First-principles data

Formula & Symmetry & Case & Method & Remark & Result \\
\hline
SnHgCs2Te4 & I-42m, No. 121 & Hg-site In (In_Hg), substitution level 1/4 & PBEsol & doubtful & energy of substitution -0.35 eV \\
(11$\bar{2}$0) intermetallic LaYNi$_4$Sn$_2$ surface & P$\bar{6}$m2, #187 & 6.5 Å thin film & PET-OMat-S (machine-learned potential) & - & surface formation energy 1.21 J/m2 \\
(311) diamond cubic elemental tin surface & - & H-passivated thin film, t = 7.9 Å & PET-OMAD-S (machine-learned potential) & - & surface formation energy with respect to the bulk and H$_2$ molecules 0.591 J/m2 \\
(100) intermetallic BaAuNiSn$_2$ surface & P4/nmm, #129 & 9.4 Å thin film & PBEsol & - & calculated E$_g$ 0.00 eV \\
Al$_3$B$_2$N$_5$ & R3m, #160 & neutral N-site vacancy ($\mathrm{V_{N}}$) (site 2 of 5), relative to the pure elements, supercell of 40 atoms & PET-OMat-S (machine-learned potential) & - & formation energy 3.58 eV \\
ScFe6Ge4 & R-3m & (0001) surface, 13.1 Å film & PBEsol & not the ground state & surface formation energy 1.77 J/m2 \\
cesium thallium niobium telluride (CsTl$_2$NbTe$_4$) & I$\bar{4}$2m, #121 & (100) slab, 12.3 Å thin film & optB88-vdW & - & E$_{vac}$ − E$_{CBM}$ 4.05 eV \\
iron antimonide (Fe$_2$Sb$_3$) & R$\bar{3}$c, #167 & (10$\bar{1}$1) slab, 7.8 Å thin film & r²SCAN & - & net magnetic moment μ 0.82 Bohr magnetons per atom \\
Pd2SeS3 & Pc & sheet, 1 layer & EV93 & - & calculated E$_g$ 0.84 eV \\
(101) intermetallic Ca$_5$Ag surface & P4/mmm, #123 & 11.0 Å thin film & PET-OMAD-S (machine-learned potential) & - & surface formation energy 0.53 J/m2 \\
K2CdN12 & C2/m & neutral O interstitial, 45-atom cell & PBEsol & - & M$_{tot}$ per cell 2 μB \\
(11$\bar{2}$0) MnBaP$_2$Se$_8$ surface & P$\bar{3}$, #147 & 9.1 Å thin film & HSE12s & doubtful & E$_{vac}$ − E$_{CBM}$ 5.62 eV \\